First-principles data

formula	symmetry	functional	result
Au<sub>2</sub>InGa<sub>3</sub>	P-4m2	r2SCAN meta-GGA	mean Bader charge on gold atoms -1.10 e; mean Bader charge on indium atoms 0.67 e; mean Bader charge on gallium atoms 0.51 e
CaAgAuSn	F-43m	r2SCAN meta-GGA	mean Bader charge on calcium atoms 1.38 e; mean Bader charge on silver atoms -0.39 e; mean Bader charge on gold atoms -1.02 e; mean Bader charge on tin atoms 0.02 e